First-principles data

According to DFT-PBEsol, V2SbTe (P-6m2, hexagonal) (on the lattice of Cr2SbTe) has a magnetization M of 0.86 μB per atom.

At the optB88-vdW level, SrO (P4/nmm, tetragonal) shows a calculated min. direct gap of 3.307 eV. As measured, SrO (phase not stated) has a smallest direct gap of 5.79 eV (2 K, at X).

At the DFT-PBEsol level, ZrW2NbC4 (Pmm2) (at 5 GPa) shows a DOS within ~0.2 eV of EF of 0.611 states/eV per atom.

At the DFT-PBEsol level, Nb2SnO6 (P-3m1, trigonal) (remark: doubtful) shows an average electron effective mass of 1.58 m_0.